Relaxed structures from a DFT study of the reaction N-Ga(NMe2)2* + NH3 → N-Ga(NH2)(NMe2)* + HNMe2 (co-reactant's ligand exchange; following N-H* + Ga(NMe2)3 → N-Ga(NMe2)2* + HNMe2; the grafted Ga is bonded to one NH and one NH2 of the surface) on GaN(10-10), with one NH2 on each top Ga and one H on each top N

They can include metastable forms, forms that only their symmetry keeps from distorting, and reference structures, such as a clean host or a free molecule. Many lattices were held, and may come from another functional. Learned potentials proposed many of the starting structures, and made any amorphous part.

A slab (4 C, 49 Ga, 50 H and 63 N atoms), relaxed in r2SCAN+rVV10 with the first 72 atoms held:
166
Lattice="10.8451 0 0 -4.9375 9.0948 0 0 0 32.5" pbc="T T F"
H 2.153 0.94 6
H 4.947 2.454 6.001
H 7.739 3.969 6
H -0.313 5.485 6.001
H 2.476 7.002 6
H 5.27 8.517 6.001
H 4.32 0.944 6.148
H 7.113 2.458 6.148
H -0.94 3.975 6.149
H 1.854 5.49 6.149
H 4.644 7.007 6.148
H -3.407 8.523 6.148
N 1.445 0.383 6.471
N 4.237 1.899 6.471
N 7.03 3.414 6.471
N -1.023 4.93 6.472
N 1.769 6.446 6.472
N 4.561 7.962 6.471
H 8.385 1.216 7.479
H 0.332 2.733 7.479
H 3.125 4.248 7.479
H 5.918 5.764 7.479
H -2.136 7.279 7.479
H 0.656 8.796 7.479
Ga 1.394 0.711 8.309
Ga 4.186 2.227 8.309
Ga 6.978 3.742 8.309
Ga -1.074 5.258 8.31
Ga 1.718 6.775 8.31
Ga 4.51 8.29 8.309
N 8.537 0.934 8.448
N 0.484 2.45 8.448
N 3.276 3.966 8.448
N 6.068 5.481 8.448
N -1.985 6.997 8.448
N 0.807 8.513 8.448
Ga 6.809 0.778 9.312
N 3.084 0.95 9.274
Ga -1.244 2.294 9.312
N 5.876 2.466 9.274
Ga 1.548 3.81 9.312
N 8.668 3.982 9.274
Ga 4.341 5.326 9.312
N 0.615 5.498 9.275
Ga -3.712 6.842 9.312
N 3.407 7.013 9.274
Ga -0.92 8.357 9.312
N 6.199 8.529 9.274
N 7.122 0.198 11.128
Ga 2.79 1.514 11.105
N -0.93 1.714 11.127
Ga 5.582 3.03 11.106
N 1.862 3.23 11.127
Ga 8.374 4.546 11.106
N 4.654 4.746 11.127
Ga 0.321 6.062 11.106
N -3.399 6.261 11.127
Ga 3.113 7.577 11.106
N -0.607 7.777 11.128
Ga 5.905 9.093 11.105
Ga 5.421 0.001 12.048
N 1.697 0.198 12.031
Ga 8.213 1.517 12.047
N 4.49 1.714 12.031
Ga 0.16 3.033 12.048
N 7.282 3.229 12.032
Ga 2.952 4.549 12.048
N -0.771 4.745 12.031
Ga 5.744 6.064 12.048
N 2.021 6.261 12.031
Ga -2.309 7.58 12.048
N 4.813 7.777 12.031
Ga 1.39 0.759 13.866
N 8.521 0.956 13.879
Ga 4.187 2.279 13.866
N 0.462 2.473 13.883
Ga 6.983 3.791 13.868
N 3.255 3.99 13.883
Ga -1.073 5.302 13.869
N 6.048 5.503 13.881
Ga 1.718 6.823 13.869
N -2.009 7.014 13.875
Ga 4.513 8.337 13.867
N 0.788 8.536 13.878
Ga 6.823 0.761 14.798
N 3.095 0.957 14.786
Ga 9.607 2.273 14.818
N 5.888 2.474 14.795
Ga 1.553 3.791 14.808
N -2.165 3.989 14.797
Ga 4.351 5.306 14.808
N 0.627 5.506 14.8
Ga 7.14 6.82 14.81
N 3.42 7.02 14.794
Ga -0.919 8.332 14.788
N -4.635 8.536 14.798
Ga 10.829 0.018 16.624
N 7.117 0.196 16.632
Ga 2.775 1.537 16.602
N 9.901 1.712 16.646
Ga 5.587 3.062 16.617
N 1.858 3.233 16.644
Ga -2.476 4.559 16.626
N 4.65 4.752 16.646
Ga 0.306 6.076 16.627
N 7.441 6.258 16.638
Ga 3.117 7.599 16.616
N -0.623 7.774 16.617
N 1.723 0.165 17.485
N 4.498 1.709 17.48
N 7.303 3.199 17.502
N -0.75 4.708 17.506
N 2.031 6.258 17.492
N 4.832 7.754 17.513
Ga 0.477 9.085 17.513
Ga 8.22 1.462 17.642
Ga 0.178 2.982 17.617
Ga 2.963 4.525 17.591
Ga 5.76 6.033 17.618
Ga -2.296 7.535 17.603
H 1.539 0.499 18.434
H 4.309 2.017 18.44
H 7.137 3.578 18.442
H 4.619 8.138 18.445
H -0.91 5.057 18.458
H 1.956 6.527 18.48
N 6.155 5.365 19.339
N -1.912 6.93 19.35
N 8.486 0.819 19.374
N 0.462 2.48 19.409
N 3.172 4.088 19.426
N 0.586 8.656 19.388
H 0.277 7.69 19.517
H 1.412 2.212 19.645
H -2.582 6.221 19.644
H -0.144 1.716 19.699
H 5.459 4.69 19.65
H 4.774 0.106 19.846
H 2.237 3.942 19.811
H 3.482 4.941 19.896
H 8.792 1.6 19.956
H 6.166 6.084 20.057
H -1.937 7.667 20.051
H 6.124 2.635 20.436
Ga 2.246 9.032 20.438
H 3.532 2.239 20.661
N 3.564 1.256 20.944
N 2.774 7.27 20.924
H 4.8 7.818 21.03
H 0.82 6.503 21.196
C 6.536 2.497 21.444
H 7.545 2.955 21.445
H 2.757 1.091 21.537
H 4.405 1.145 21.529
H 4.452 6.168 21.603
C 4.072 7.203 21.574
H 2.115 5.422 21.717
C 1.808 6.479 21.67
N 6.517 1.094 21.81
H 5.918 3.097 22.133
H 4.057 7.553 22.623
H 1.68 6.81 22.717
C 7.033 0.91 23.154
H 8.068 1.283 23.284
H 2.089 8.945 23.425
H 6.413 1.445 23.89

A slab (4 C, 49 Ga, 50 H and 63 N atoms), relaxed in r2SCAN+rVV10 with the first 72 atoms held:
166
Lattice="10.8451 0 0 -4.9375 9.0948 0 0 0 32.5" pbc="T T F"
H 2.153 0.94 6
H 4.947 2.454 6.001
H 7.739 3.969 6
H -0.313 5.485 6.001
H 2.476 7.002 6
H 5.27 8.517 6.001
H 4.32 0.944 6.148
H 7.113 2.458 6.148
H -0.94 3.975 6.149
H 1.854 5.49 6.149
H 4.644 7.007 6.148
H -3.407 8.523 6.148
N 1.445 0.383 6.471
N 4.237 1.899 6.471
N 7.03 3.414 6.471
N -1.023 4.93 6.472
N 1.769 6.446 6.472
N 4.561 7.962 6.471
H 8.385 1.216 7.479
H 0.332 2.733 7.479
H 3.125 4.248 7.479
H 5.918 5.764 7.479
H -2.136 7.279 7.479
H 0.656 8.796 7.479
Ga 1.394 0.711 8.309
Ga 4.186 2.227 8.309
Ga 6.978 3.742 8.309
Ga -1.074 5.258 8.31
Ga 1.718 6.775 8.31
Ga 4.51 8.29 8.309
N 8.537 0.934 8.448
N 0.484 2.45 8.448
N 3.276 3.966 8.448
N 6.068 5.481 8.448
N -1.985 6.997 8.448
N 0.807 8.513 8.448
Ga 6.809 0.778 9.312
N 3.084 0.95 9.274
Ga -1.244 2.294 9.312
N 5.876 2.466 9.274
Ga 1.548 3.81 9.312
N 8.668 3.982 9.274
Ga 4.341 5.326 9.312
N 0.615 5.498 9.275
Ga -3.712 6.842 9.312
N 3.407 7.013 9.274
Ga -0.92 8.357 9.312
N 6.199 8.529 9.274
N 7.122 0.198 11.128
Ga 2.79 1.514 11.105
N -0.93 1.714 11.127
Ga 5.582 3.03 11.106
N 1.862 3.23 11.127
Ga 8.374 4.546 11.106
N 4.654 4.746 11.127
Ga 0.321 6.062 11.106
N -3.399 6.261 11.127
Ga 3.113 7.577 11.106
N -0.607 7.777 11.128
Ga 5.905 9.093 11.105
Ga 5.421 0.001 12.048
N 1.697 0.198 12.031
Ga 8.213 1.517 12.047
N 4.49 1.714 12.031
Ga 0.16 3.033 12.048
N 7.282 3.229 12.032
Ga 2.952 4.549 12.048
N -0.771 4.745 12.031
Ga 5.744 6.064 12.048
N 2.021 6.261 12.031
Ga -2.309 7.58 12.048
N 4.813 7.777 12.031
Ga 1.39 0.759 13.865
N 8.522 0.955 13.879
Ga 4.186 2.278 13.866
N 0.46 2.473 13.882
Ga 6.982 3.791 13.867
N 3.256 3.989 13.881
Ga -1.072 5.302 13.87
N 6.05 5.505 13.883
Ga 1.716 6.824 13.866
N -2.009 7.012 13.876
Ga 4.514 8.335 13.869
N 0.788 8.537 13.877
Ga 6.824 0.76 14.797
N 3.093 0.956 14.785
Ga 9.608 2.271 14.819
N 5.889 2.473 14.794
Ga 1.552 3.792 14.805
N 8.679 3.988 14.8
Ga 4.349 5.305 14.805
N 0.629 5.509 14.8
Ga -3.703 6.819 14.816
N 3.416 7.018 14.793
Ga -0.919 8.333 14.785
N -4.631 8.535 14.8
Ga 10.831 0.019 16.625
N 7.116 0.194 16.629
Ga 2.768 1.541 16.601
N 9.9 1.711 16.648
Ga 5.592 3.064 16.614
N 1.854 3.237 16.635
Ga 8.369 4.552 16.628
N 4.657 4.753 16.64
Ga 0.315 6.078 16.627
Ga 3.109 7.592 16.616
N -0.618 7.774 16.612
N -3.397 6.256 16.652
N 1.727 0.165 17.5
N 4.495 1.712 17.469
N 7.303 3.196 17.516
N -0.748 4.715 17.488
N 2.039 6.236 17.519
N 4.822 7.759 17.49
Ga 0.476 9.092 17.503
Ga 0.171 2.982 17.611
Ga 2.977 4.507 17.597
Ga 5.756 6.048 17.606
Ga -2.286 7.535 17.609
Ga 8.224 1.453 17.654
H 1.56 0.522 18.446
H 4.286 1.996 18.43
H 4.612 8.144 18.425
H 7.095 3.563 18.453
H -0.881 5.028 18.453
H 1.96 6.53 18.5
N 8.51 0.756 19.363
N 0.379 2.556 19.418
N 3.247 3.917 19.383
N 6.064 5.469 19.377
N -1.817 6.974 19.356
N 0.595 8.674 19.372
H 0.301 7.702 19.491
H 4.231 3.99 19.635
H 0.032 1.649 19.707
H -2.294 6.15 19.705
H 4.763 0.09 19.837
H 1.323 2.69 19.767
H 6.719 6.098 19.835
H 8.929 1.491 19.934
H 5.212 5.578 19.921
H 2.764 4.53 20.039
H -1.919 7.702 20.06
H 5.97 2.571 20.288
Ga 2.232 9.05 20.442
H 3.289 2.008 20.603
N 3.442 1.059 20.953
N 2.669 7.28 20.993
H 4.736 7.653 21.031
H 7.399 3.023 21.224
C 6.411 2.524 21.293
H 0.664 6.712 21.355
H 4.288 1.08 21.538
H 2.657 0.838 21.557
C 3.969 7.138 21.621
H 4.256 6.076 21.704
N 6.467 1.154 21.76
H 1.866 5.509 21.834
C 1.664 6.593 21.786
H 5.787 3.151 21.951
H 4.008 7.542 22.651
H 1.614 6.94 22.834
C 7.045 1.09 23.089
H 8.062 1.523 23.15
H 7.105 0.053 23.43
H 6.426 1.643 23.815

A slab (4 C, 49 Ga, 50 H and 63 N atoms), relaxed in r2SCAN+rVV10 with the first 72 atoms held:
166
Lattice="10.8451 0 0 -4.9375 9.0948 0 0 0 32.5" pbc="T T F"
H 2.153 0.94 6
H 4.947 2.454 6.001
H 7.739 3.969 6
H -0.313 5.485 6.001
H 2.476 7.002 6
H 5.27 8.517 6.001
H 4.32 0.944 6.148
H 7.113 2.458 6.148
H -0.94 3.975 6.149
H 1.854 5.49 6.149
H 4.644 7.007 6.148
H -3.407 8.523 6.148
N 1.445 0.383 6.471
N 4.237 1.899 6.471
N 7.03 3.414 6.471
N -1.023 4.93 6.472
N 1.769 6.446 6.472
N 4.561 7.962 6.471
H 8.385 1.216 7.479
H 0.332 2.733 7.479
H 3.125 4.248 7.479
H 5.918 5.764 7.479
H -2.136 7.279 7.479
H 0.656 8.796 7.479
Ga 1.394 0.711 8.309
Ga 4.186 2.227 8.309
Ga 6.978 3.742 8.309
Ga -1.074 5.258 8.31
Ga 1.718 6.775 8.31
Ga 4.51 8.29 8.309
N 8.537 0.934 8.448
N 0.484 2.45 8.448
N 3.276 3.966 8.448
N 6.068 5.481 8.448
N -1.985 6.997 8.448
N 0.807 8.513 8.448
Ga 6.809 0.778 9.312
N 3.084 0.95 9.274
Ga -1.244 2.294 9.312
N 5.876 2.466 9.274
Ga 1.548 3.81 9.312
N 8.668 3.982 9.274
Ga 4.341 5.326 9.312
N 0.615 5.498 9.275
Ga -3.712 6.842 9.312
N 3.407 7.013 9.274
Ga -0.92 8.357 9.312
N 6.199 8.529 9.274
N 7.122 0.198 11.128
Ga 2.79 1.514 11.105
N -0.93 1.714 11.127
Ga 5.582 3.03 11.106
N 1.862 3.23 11.127
Ga 8.374 4.546 11.106
N 4.654 4.746 11.127
Ga 0.321 6.062 11.106
N -3.399 6.261 11.127
Ga 3.113 7.577 11.106
N -0.607 7.777 11.128
Ga 5.905 9.093 11.105
Ga 5.421 0.001 12.048
N 1.697 0.198 12.031
Ga 8.213 1.517 12.047
N 4.49 1.714 12.031
Ga 0.16 3.033 12.048
N 7.282 3.229 12.032
Ga 2.952 4.549 12.048
N -0.771 4.745 12.031
Ga 5.744 6.064 12.048
N 2.021 6.261 12.031
Ga -2.309 7.58 12.048
N 4.813 7.777 12.031
Ga 1.39 0.758 13.867
N 8.521 0.956 13.88
Ga 4.186 2.277 13.867
N 0.458 2.471 13.882
Ga 6.984 3.79 13.867
N 3.253 3.988 13.881
Ga -1.073 5.303 13.87
N 6.051 5.503 13.879
Ga 1.718 6.824 13.869
N -2.01 7.013 13.876
Ga 4.514 8.336 13.87
N 0.786 8.536 13.879
Ga 6.823 0.757 14.799
N 3.093 0.956 14.788
Ga 9.607 2.27 14.823
N 5.89 2.471 14.791
Ga 1.55 3.789 14.803
N -2.163 3.988 14.8
Ga 4.351 5.305 14.801
N 0.628 5.509 14.801
Ga 7.139 6.819 14.814
N 3.419 7.02 14.795
Ga -0.921 8.333 14.79
N -4.633 8.537 14.805
Ga 10.834 0.016 16.634
N 7.115 0.188 16.633
Ga 2.769 1.539 16.605
Ga 5.588 3.063 16.611
N 1.839 3.229 16.635
Ga 8.364 4.56 16.627
N 4.652 4.751 16.631
Ga 0.314 6.083 16.628
N 7.439 6.261 16.644
Ga 3.118 7.59 16.621
N -0.626 7.775 16.621
N 9.899 1.708 16.655
N 1.721 0.178 17.511
N 4.497 1.713 17.471
N 7.304 3.195 17.504
N -0.754 4.727 17.508
N 2.041 6.242 17.507
N 4.833 7.751 17.515
Ga 0.472 9.092 17.512
Ga 8.214 1.454 17.65
Ga 0.157 2.998 17.615
Ga 2.968 4.504 17.581
Ga 5.754 6.027 17.618
Ga -2.301 7.541 17.611
H 4.317 2.046 18.425
H 7.121 3.579 18.441
H -0.935 5.103 18.447
H 4.614 8.132 18.447
H 1.575 0.54 18.46
H 1.972 6.518 18.495
N 6.116 5.325 19.332
N -1.927 6.894 19.349
N 8.463 0.777 19.377
N 0.485 2.401 19.383
N 3.234 3.918 19.36
N 0.564 8.642 19.379
H 0.269 7.669 19.488
H -0.142 1.629 19.608
H 2.425 3.345 19.611
H 5.368 4.687 19.609
H -2.627 6.209 19.633
H 4.742 0.073 19.854
H 8.784 1.544 19.968
H 3.223 4.719 19.99
H 0.306 3.112 20.088
H 6.143 6.034 20.058
H -1.925 7.624 20.058
Ga 2.218 8.984 20.434
H 6.024 2.562 20.533
H 3.553 2.042 20.706
N 2.703 7.194 20.885
N 3.565 1.066 20.998
H 4.742 7.681 20.985
H 0.723 6.512 21.181
H 2.685 0.891 21.47
C 6.488 2.412 21.517
H 7.483 2.9 21.478
H 4.355 6.03 21.523
C 4.003 7.074 21.521
C 1.718 6.431 21.633
H 4.335 0.966 21.669
H 1.977 5.359 21.653
N 6.531 1.004 21.857
H 5.891 2.982 22.248
H 4.005 7.402 22.578
H 1.625 6.743 22.69
C 7.131 0.815 23.164
H 8.168 1.2 23.237
H 2.216 8.848 23.426
H 6.55 1.336 23.942

A slab (4 C, 49 Ga, 47 H and 62 N atoms), relaxed in r2SCAN+rVV10 with the first 72 atoms held:
162
Lattice="10.8451 0 0 -4.9375 9.0948 0 0 0 32.5" pbc="T T F"
H 2.153 0.94 6
H 4.947 2.454 6.001
H 7.739 3.969 6
H -0.313 5.485 6.001
H 2.476 7.002 6
H 5.27 8.517 6.001
H 4.32 0.944 6.148
H 7.113 2.458 6.148
H -0.94 3.975 6.149
H 1.854 5.49 6.149
H 4.644 7.007 6.148
H -3.407 8.523 6.148
N 1.445 0.383 6.471
N 4.237 1.899 6.471
N 7.03 3.414 6.471
N -1.023 4.93 6.472
N 1.769 6.446 6.472
N 4.561 7.962 6.471
H 8.385 1.216 7.479
H 0.332 2.733 7.479
H 3.125 4.248 7.479
H 5.918 5.764 7.479
H -2.136 7.279 7.479
H 0.656 8.796 7.479
Ga 1.394 0.711 8.309
Ga 4.186 2.227 8.309
Ga 6.978 3.742 8.309
Ga -1.074 5.258 8.31
Ga 1.718 6.775 8.31
Ga 4.51 8.29 8.309
N 8.537 0.934 8.448
N 0.484 2.45 8.448
N 3.276 3.966 8.448
N 6.068 5.481 8.448
N -1.985 6.997 8.448
N 0.807 8.513 8.448
Ga 6.809 0.778 9.312
N 3.084 0.95 9.274
Ga -1.244 2.294 9.312
N 5.876 2.466 9.274
Ga 1.548 3.81 9.312
N 8.668 3.982 9.274
Ga 4.341 5.326 9.312
N 0.615 5.498 9.275
Ga -3.712 6.842 9.312
N 3.407 7.013 9.274
Ga -0.92 8.357 9.312
N 6.199 8.529 9.274
N 7.122 0.198 11.128
Ga 2.79 1.514 11.105
N -0.93 1.714 11.127
Ga 5.582 3.03 11.106
N 1.862 3.23 11.127
Ga 8.374 4.546 11.106
N 4.654 4.746 11.127
Ga 0.321 6.062 11.106
N -3.399 6.261 11.127
Ga 3.113 7.577 11.106
N -0.607 7.777 11.128
Ga 5.905 9.093 11.105
Ga 5.421 0.001 12.048
N 1.697 0.198 12.031
Ga 8.213 1.517 12.047
N 4.49 1.714 12.031
Ga 0.16 3.033 12.048
N 7.282 3.229 12.032
Ga 2.952 4.549 12.048
N -0.771 4.745 12.031
Ga 5.744 6.064 12.048
N 2.021 6.261 12.031
Ga -2.309 7.58 12.048
N 4.813 7.777 12.031
Ga 1.389 0.757 13.865
N 8.52 0.954 13.881
Ga 4.186 2.277 13.865
N 0.459 2.471 13.881
Ga 6.986 3.79 13.866
N 3.254 3.988 13.88
Ga -1.071 5.303 13.871
N 6.052 5.503 13.878
Ga 1.718 6.823 13.87
N -2.008 7.013 13.877
Ga 4.513 8.335 13.87
N 0.786 8.535 13.88
Ga 6.824 0.754 14.801
N 3.094 0.953 14.783
Ga 9.608 2.269 14.822
N 5.893 2.469 14.784
Ga 1.549 3.791 14.802
N -2.162 3.988 14.801
Ga 4.351 5.307 14.8
N 0.627 5.511 14.807
Ga 7.141 6.818 14.813
N 3.418 7.02 14.798
Ga -0.919 8.33 14.792
N -4.634 8.534 14.801
Ga 10.834 0.013 16.629
N 7.112 0.181 16.639
Ga 2.766 1.541 16.595
Ga 5.589 3.067 16.599
N 1.839 3.231 16.629
Ga 8.367 4.558 16.628
N 4.652 4.754 16.627
Ga 0.32 6.079 16.639
N 7.443 6.261 16.642
Ga 3.117 7.581 16.629
N -0.622 7.774 16.63
N 9.899 1.704 16.652
Ga 5.401 0.009 17.511
N 1.723 0.177 17.504
N 4.494 1.721 17.457
N 7.304 3.191 17.498
N -0.752 4.721 17.515
N 2.045 6.234 17.526
N 4.836 7.748 17.516
Ga 8.214 1.452 17.648
Ga 0.162 2.989 17.613
Ga 2.97 4.496 17.588
Ga 5.757 6.023 17.617
Ga -2.304 7.543 17.61
H 1.545 0.566 18.438
H 4.324 2.099 18.398
H 7.119 3.574 18.435
H 4.622 8.13 18.449
H -0.925 5.081 18.46
H 1.985 6.513 18.516
N 0.516 2.327 19.349
N 3.318 3.836 19.321
N 6.15 5.312 19.32
N 8.461 0.787 19.38
N -1.935 6.91 19.36
N 0.529 8.717 19.404
H -0.185 1.635 19.612
H 2.59 3.181 19.608
H 5.423 4.65 19.594
H -2.59 6.163 19.596
H 0.114 7.795 19.566
H 4.843 0.262 19.898
H 8.736 1.567 19.977
H 3.324 4.58 20.015
H 0.503 3.033 20.081
H 6.169 6.009 20.058
H -2.051 7.608 20.091
Ga 2.24 8.958 20.436
H 5.885 2.448 20.563
N 2.687 7.142 20.791
H 4.734 7.597 20.931
H 0.696 6.469 21.047
H 4.314 5.947 21.445
C 3.977 6.996 21.448
H 7.284 2.91 21.548
H 1.934 5.304 21.526
C 1.683 6.378 21.515
C 6.343 2.32 21.552
N 6.524 0.919 21.864
H 5.674 2.805 22.281
H 3.966 7.313 22.507
H 1.574 6.682 22.572
C 7.083 0.749 23.187
H 8.076 1.225 23.317
H 2.254 8.783 23.427
H 6.423 1.193 23.95

A slab (2 C, 49 Ga, 43 H and 62 N atoms), relaxed in r2SCAN+rVV10 with the first 72 atoms held:
156
Lattice="10.8451 0 0 -4.9375 9.0948 0 0 0 32.5" pbc="T T F"
H 2.153 0.94 6
H 4.947 2.454 6.001
H 7.739 3.969 6
H -0.313 5.485 6.001
H 2.476 7.002 6
H 5.27 8.517 6.001
H 4.32 0.944 6.148
H 7.113 2.458 6.148
H -0.94 3.975 6.149
H 1.854 5.49 6.149
H 4.644 7.007 6.148
H -3.407 8.523 6.148
N 1.445 0.383 6.471
N 4.237 1.899 6.471
N 7.03 3.414 6.471
N -1.023 4.93 6.472
N 1.769 6.446 6.472
N 4.561 7.962 6.471
H 8.385 1.216 7.479
H 0.332 2.733 7.479
H 3.125 4.248 7.479
H 5.918 5.764 7.479
H -2.136 7.279 7.479
H 0.656 8.796 7.479
Ga 1.394 0.711 8.309
Ga 4.186 2.227 8.309
Ga 6.978 3.742 8.309
Ga -1.074 5.258 8.31
Ga 1.718 6.775 8.31
Ga 4.51 8.29 8.309
N 8.537 0.934 8.448
N 0.484 2.45 8.448
N 3.276 3.966 8.448
N 6.068 5.481 8.448
N -1.985 6.997 8.448
N 0.807 8.513 8.448
Ga 6.809 0.778 9.312
N 3.084 0.95 9.274
Ga -1.244 2.294 9.312
N 5.876 2.466 9.274
Ga 1.548 3.81 9.312
N 8.668 3.982 9.274
Ga 4.341 5.326 9.312
N 0.615 5.498 9.275
Ga -3.712 6.842 9.312
N 3.407 7.013 9.274
Ga -0.92 8.357 9.312
N 6.199 8.529 9.274
N 7.122 0.198 11.128
Ga 2.79 1.514 11.105
N -0.93 1.714 11.127
Ga 5.582 3.03 11.106
N 1.862 3.23 11.127
Ga 8.374 4.546 11.106
N 4.654 4.746 11.127
Ga 0.321 6.062 11.106
N -3.399 6.261 11.127
Ga 3.113 7.577 11.106
N -0.607 7.777 11.128
Ga 5.905 9.093 11.105
Ga 5.421 0.001 12.048
N 1.697 0.198 12.031
Ga 8.213 1.517 12.047
N 4.49 1.714 12.031
Ga 0.16 3.033 12.048
N 7.282 3.229 12.032
Ga 2.952 4.549 12.048
N -0.771 4.745 12.031
Ga 5.744 6.064 12.048
N 2.021 6.261 12.031
Ga -2.309 7.58 12.048
N 4.813 7.777 12.031
Ga 1.392 0.757 13.865
N 8.518 0.955 13.882
Ga 4.187 2.276 13.865
N 0.459 2.47 13.879
Ga 6.985 3.79 13.866
N 3.255 3.988 13.879
Ga -1.071 5.304 13.871
N 6.051 5.502 13.879
Ga 1.717 6.823 13.87
N -2.008 7.015 13.88
Ga 4.512 8.337 13.868
N 0.787 8.535 13.881
Ga 6.823 0.752 14.807
N 3.096 0.952 14.783
Ga 9.607 2.271 14.817
N 5.893 2.468 14.784
Ga 1.549 3.792 14.799
N -2.163 3.989 14.799
Ga 4.35 5.308 14.801
N 0.625 5.51 14.806
Ga 7.139 6.818 14.813
N 3.419 7.021 14.794
Ga -0.916 8.329 14.798
N -4.633 8.534 14.797
Ga 10.834 0.016 16.621
N 7.113 0.182 16.648
Ga 2.769 1.54 16.595
N 9.898 1.707 16.646
Ga 5.587 3.065 16.595
N 1.841 3.227 16.623
Ga 8.367 4.561 16.625
N 4.654 4.753 16.629
Ga 0.324 6.078 16.641
N 7.439 6.261 16.647
Ga 3.113 7.577 16.626
N -0.618 7.774 16.639
Ga 5.407 0.003 17.535
N 1.721 0.177 17.498
N 4.497 1.717 17.462
N 7.3 3.199 17.495
N -0.753 4.72 17.514
N 2.046 6.228 17.512
N 4.835 7.755 17.508
Ga 8.216 1.464 17.642
Ga 0.166 2.988 17.607
Ga 2.967 4.495 17.585
Ga 5.752 6.026 17.62
Ga -2.305 7.545 17.609
H 1.538 0.568 18.431
H 4.33 2.103 18.401
H 7.108 3.572 18.433
H 4.632 8.14 18.44
H -0.922 5.078 18.46
H 2.022 6.503 18.512
N 0.52 2.303 19.335
N 3.304 3.808 19.315
N 6.092 5.344 19.348
N 8.471 0.847 19.385
N -1.948 6.929 19.367
N 0.561 8.73 19.438
H -0.203 1.631 19.595
H 2.6 3.109 19.553
H 5.358 4.693 19.631
H -2.594 6.178 19.608
H 0.128 7.819 19.62
H 4.892 0.308 19.907
H 8.721 1.624 19.995
H 3.223 4.539 20.018
H 0.538 2.999 20.074
H 6.166 6.041 20.083
H -2.081 7.638 20.084
N 2.796 7.027 20.374
Ga 2.359 8.879 20.404
H 3.796 6.862 20.465
H 2.365 6.527 21.147
H 6.742 2.511 21.165
H 5.166 1.874 21.685
C 6.25 1.906 21.936
N 6.865 0.601 22.04
H 0.18 8.726 22.823
H 6.325 2.459 22.886
C 1.258 8.89 23.035
H 1.734 7.908 23.121
H 6.245 0.27 24.027
